First-principles data

- monoclinic hafnium oxide, Sn(Hf)-Hᵢ associate, charge 0, spin 1/2, about C1 symmetry, nucleus: O with 3 Hf at 2.11 to 2.25 Å and 1 Sn at 2.18 Å, 2.18 Å from the atom with the most spin: HSE06 (remark: this charge is never the stable one) principal component of A(¹⁷O) with the smallest absolute value -44.4 MHz, ¹⁷O HFC principal value Aii (second largest in magnitude) -44.6 MHz, principal component of A(¹⁷O) with the largest absolute value -62.8 MHz, core correction A1c to the ¹⁷O Fermi-contact hyperfine coupling 4.08 MHz
- amorphous InGaZnO4 of low density (5.53 g/cm³), O atom (bonded to 1 In, 1 Ga and 1 Zn; 3.31 Å from the defect) at an O vacancy (charge 0; the missing O was bonded to 1 In, 2 Ga and 1 Zn; nearest metals Zn at 1.5 Å, Ga at 1.7 Å, Ga at 2.3 Å, In at 2.4 Å and Ga at 3.7 Å): LAK on r2SCAN geometries (remark: such values missed their lab check; a learned potential made the glass) NQCC C_Q for ¹⁷O 4.59 MHz
- gallium antimonide, Fe(Ga): r2SCAN+rVV10 (remark: this charge state isn't settled) nearest-neighbor Fe-Sb distance (charge state 0) 2.59 Å, Fe displacement from the ideal lattice site, charge state 0 0.09 Å
- chlorine-passivated Si₀.₅Ge₀.₅(100)-(2×1) surface with a single Cl on every dimer atom, reaction Cl* + Si2H6 → H* + SiH2(SiH3)Cl, 1.22 nm² of surface per supercell: HSE06-D3(BJ)//r2SCAN+rVV10 (remark: r2SCAN+rVV10 missed its lab check on barriers; a lower path may exist; a lower, reacted state exists; one random arrangement of the alloy) surface reaction barrier starting from the adsorbed state 1.38 eV
- nitrogen substituting for oxygen in amorphous indium gallium zinc oxide (In:Ga:Zn = 1:4:1), charge +1, as N bonded to an O, with O bonded to Ga at 2.05 Å, Ga at 2.20 Å, In at 2.25 Å, and N bonded to Zn at 1.95 Å, Zn at 1.96 Å, In at 2.14 Å: r2SCAN (remark: a learned potential made the glass) O–N distance 1.540 Å, highest harmonic LVM wavenumber of the defect in a rigid host 751 1/cm, q_Bader of that O -0.93 e, q_Bader of that N -0.89 e
- P at the symmetric Σ17 [001] tilt grain boundary with (530) boundary plane in bcc Mo, area per solute atom of 0.87 nm²: RPBE (remark: the same calculation in r2SCAN missed its lab check) energy change on moving the solute from a substitutional site in bulk Mo to the most stable segregation site -1.75 eV
- silicon-rich a-SiN:H ([H] = 13 at.%, cell composition Si₅₂N₅₆H₁₆), reaction Si-N + H2 → Si-H + H-N of one molecule with one Si-N bond, bond selected as typical, Si–N distance 1.75 Å, first shell of 4 N for the attacked Si and 3 Si for the leaving N, Si–N–Si angles involving the bond 125°, 127°: PBE0-D3(BJ) on r2SCAN+rVV10 geometries (remark: barely checked against measurements; the glass is a bond-switching model; other bonds change too; probably about 0.2 eV too low, to judge by coupled cluster on molecules; the highest of 2 saddles; a higher saddle may lie on the way) energy of the activated complex relative to the free gas and the bare glass 2.57 eV, transition-state energy above the molecule's lowest state beside the bond 2.76 eV
- HfO₂:Ti (12.5 cat%) in the monoclinic P21/c phase, in-plane lattice fixed to the polar phase's (111) plane at 0% biaxial strain, most stable orientation of this phase, one Hf₂₈Ti₄O₆₄ special quasirandom structure: PBEsol (remark: not checked against measurements) mean static relative permittivity at constant strain 29.5, εzz(0) at fixed strain, z along the film normal, long axis ≈55° and twofold axis ≈55° from z, z within its acute angle 26.2, one third of the trace of the optical dielectric tensor 5.20, lowest principal clamped static permittivity ε^S 17.8, second-largest principal static permittivity at constant strain 28.8, largest principal static dielectric constant at fixed strain 41.9
- rhombohedral TaBe₃ [No. 166], r²SCAN geometry: r2SCAN + SOC product of bulk resistivity and electron mean free path for current along a, with constant mean free path 17.6 ×10⁻¹⁶ Ω m², c-axis ρ₀λ figure of merit in the constant-mean-free-path approximation 21.7 ×10⁻¹⁶ Ω m², product of bulk resistivity and electron mean free path ρ0λ (constant λ, conductivity averaged over directions) 18.8 ×10⁻¹⁶ Ω m²
- the reaction RuH2(PF3)4(g) + 6 Al(C2H5)3(g) → RuAl6(s) + 4 PF3(g) + 18 C2H4(g) + 10 H2(g): rev-vdW-DF2 (remark: this method missed its lab check, putting depositions too far uphill) electronic energy change of the reaction, ΔE 15.85 eV, ΔG_rxn (200 °C, each gas at 1 bar) -2.57 eV, ΔG_rxn (300 °C, each gas at 1 bar) -5.82 eV, ΔG_rxn (400 °C, each gas at 1 bar) -9.04 eV
- gaseous RhF4⁻, triplet, anion of: rhodium tetrafluoride: ωB97X-D3(BJ) zero-point energy 0.203 eV, lowest harmonic vibrational frequency 126 1/cm, highest harmonic vibrational frequency 609 1/cm
- bare TiN film surface, (100) orientation, reaction MoF6 → MoF5* + F* (dissociative adsorption), slab model with a 1.16 nm² lateral cell: transition-state theory on r2SCAN+rVV10 (remark: this method missed its lab check on barriers; a higher saddle may lie on the way; a structure isn't fully relaxed; its electronic state is in doubt; the path was followed in a higher electronic state) common logarithm of the rate constant in s⁻¹ for the adsorbed reactant to cross the barrier at 100 °C 2.3, common logarithm of the rate constant in s⁻¹ for the adsorbed reactant to cross the barrier at 200 °C 4.4, common logarithm of the rate constant in s⁻¹ for the adsorbed reactant to cross the barrier at 300 °C 5.7, common logarithm of the rate constant in s⁻¹ for the adsorbed reactant to cross the barrier at 400 °C 6.6